Within rev-vdW-DF2, the elementary step H<sub>2</sub>* + I* -> HI* + H* on the Si-terminated HfSi(210) surface (axes b < c < a) is found to have a H···H distance in the TS, breaking bond of 1.67 Å, a H-I bond length in the transition state (forming bond) of 1.70 Å, a magnitude of the imaginary frequency at the transition state in the rigid-slab approximation of 50 cm^-1, a Bader charge on the adsorbate in the transition state (net) of -0.56 e and a change in forward activation energy on including zero-point energy of -0.11 eV. the reaction H2* + Br* → HBr* + H* on Si-terminated ZrSi2(021) (axes c < a < b) was studied in rev-vdW-DF2, where its H···H distance in the TS, breaking bond equals 0.91 Å, its H-Br bond length in the transition state (forming bond) equals 1.82 Å, its magnitude of the imaginary frequency at the transition state in the rigid-slab approximation equals 49 cm^-1, its Bader charge on the adsorbate in the transition state (net) equals -0.65 e and its change in forward activation energy on including zero-point energy equals -0.08 eV.